Simulation summary

cubic barium ruthenium trioxide; DFT-r2SCAN; spin polarisation of the electronic states near the Fermi level -54.58 %
cubic Ti-Rh compound Ti3Rh (#225); r²SCAN-L (remark: not the ground state); spin polarisation of the electronic states near the Fermi level -44.45 %; max. atomic spin moment ms 1.289 Bohr magnetons
tetragonal cobalt palladium copper nitride (CoPdCu2N) (#123), -3% biaxial strain in the (001) plane; DFT-PBEsol; spin polarisation of the electronic states near the Fermi level -64.28 %; max. atomic spin moment ms 1.278 Bohr magnetons; mean biaxial stress (tension positive) -11.55 GPa
WCu5 (R32), on the lattice of WPt5; DFT-r2SCAN; spin polarisation of the electronic states near the Fermi level 25.65 %; max. atomic spin moment ms 1.138 Bohr magnetons
monoclinic cobalt platinum germanide (CoPt7Ge2) (#8); DFT-r2SCAN; spin polarisation of the electronic states near the Fermi level -8.56 %; max. atomic spin moment ms 2.126 Bohr magnetons
cubic CrBa2TeO6 (#225); DFT-r2SCAN (remark: doubtful: two programs disagree under PBEsol); spin polarisation of the electronic states near the Fermi level -15.77 %
hexagonal La-Co-Zn compound LaCoZn (#187), on the lattice of LaIrZn; LAK; spin polarisation of the electronic states near the Fermi level -40.84 %; max. atomic spin moment ms 1.895 Bohr magnetons
monoclinic calcium hafnium vanadium nitride (Ca2HfVN4) (#10), on the lattice of Ca2HfTaN4; DFT-r2SCAN; spin polarisation of the electronic states near the Fermi level 94.00 %; max. atomic spin moment ms 0.939 Bohr magnetons
tetragonal Mn-Fe-Al compound Mn3FeAl4 (#123), +3% biaxial strain in the (110) plane; DFT-PBEsol (remark: doubtful); spin polarisation of the electronic states near the Fermi level -22.19 %
hexagonal neodymium gold zinc silicide (Nd2AuZnSi2) (#187), at 2 GPa; DFT-PBEsol; spin polarisation of the electronic states near the Fermi level 92.68 %; max. atomic spin moment ms 3.311 Bohr magnetons
orthorhombic VHf3CN3 (#47); DFT (LDA); spin polarisation of the electronic states near the Fermi level 26.54 %
hexagonal FeSi (iron monosilicide) (#191); HISS (remark: doubtful); spin polarisation of the electronic states near the Fermi level 10.36 %
tetragonal V3Hf3C5N (#123); optB88-vdW (remark: doubtful); spin polarisation of the electronic states near the Fermi level 13.29 %
trigonal gold chromium oxide (Au2CrO2) (#164), -1% biaxial strain in the (0001) plane; MS-PBEl; spin polarisation of the electronic states near the Fermi level 85.80 %; max. atomic spin moment ms 2.657 Bohr magnetons
cubic Mn-Co-Sn compound Mn2CoSn (#216); WC (remark: doubtful: the run may have ended in a false, metastable or unconverged electronic or spin state); spin polarisation of the electronic states near the Fermi level -59.05 %; max. atomic spin moment ms 3.198 Bohr magnetons
tetragonal Mg-Ti-Sn compound MgTi2Sn (#123), on the lattice of MgSc2Sn; DFT-r2SCAN (remark: doubtful); spin polarisation of the electronic states near the Fermi level 49.07 %